First-principles data

Within r2SCAN+rVV10, Ta$_2$IrTe$_6$ [C2/m] is found to have a Fermi-level DOS including spin-orbit effects of 0.45 per eV per atom.

Ti$_2$Te$_3$ [R-3] was studied in r2SCAN+rVV10, where its Fermi-level DOS including spin-orbit effects equals 0.50 per eV per atom.

Within r2SCAN+rVV10, PdIrTe$_4$ [P2/m] is found to have a Fermi-level DOS including spin-orbit effects of 0.33 per eV per atom.

Within r2SCAN+rVV10, Cr2Te2IBr [Pmm2] is found to have a Fermi-level DOS including spin-orbit effects of 0.18 per eV per atom.

triclinic IrTe$_2$ [P-1] was studied in r2SCAN+rVV10, where its Fermi-level DOS including spin-orbit effects equals 0.30 per eV per atom.

1T-PtSe$_2$ was studied in r2SCAN+rVV10, where its Fermi-level DOS including spin-orbit effects equals 0.09 per eV per atom.

LaIr$_3$B$_2$ [P6/mmm] was studied in DFT (r2SCAN), where its Fermi-level DOS including spin-orbit effects equals 0.33 per eV per atom and its cohesive energy with SOC equals 6.59 eV atom⁻¹.

Within DFT (r2SCAN), TlNiO$_3$ [Pnma] is found to have a Fermi-level DOS including spin-orbit effects of 0.12 per eV per atom.

Within r2SCAN+rVV10, Ba$_5$In$_2$Bi$_5$ [C2/m] is found to have a Fermi-level DOS including spin-orbit effects of 0.39 per eV per atom.

Within r2SCAN+rVV10, RbAuBr5 [C2/c] is found to have a Fermi-level DOS including spin-orbit effects of 0.05 per eV per atom.

Within DFT (r2SCAN), BiTh$_2$N$_2$ [I4/mmm] is found to have a Fermi-level DOS including spin-orbit effects of 0.18 per eV per atom.

ScTeSe [Cmcm] was studied in r2SCAN+rVV10, where its Fermi-level DOS including spin-orbit effects equals 0.20 per eV per atom.

Within DFT (r2SCAN), C11b WSi$_2$ is found to have a Fermi-level DOS including spin-orbit effects of 0.06 per eV per atom and a cohesive energy with SOC of 5.92 eV atom⁻¹.

PdTe [R3m] was studied in DFT (r2SCAN), where its Fermi-level DOS including spin-orbit effects equals 0.43 per eV per atom.

Ca2AuN [Cmcm] was studied in DFT (r2SCAN), where its Fermi-level DOS including spin-orbit effects equals 0.07 per eV per atom.

Within DFT (r2SCAN), Hf$_2$Ni$_{12}$P$_7$ [P-6] is found to have a Fermi-level DOS including spin-orbit effects of 0.33 per eV per atom and a cohesive energy with SOC of 5.05 eV atom⁻¹.